Calculated properties

Compound  Space group  System  Theory  Theoretical energy band gap [eV]
ordered CdSe0.5Te0.5  R3m, No. 160  (11-20)-oriented surface, 4.5 Å film  HSE06@PBE  2.67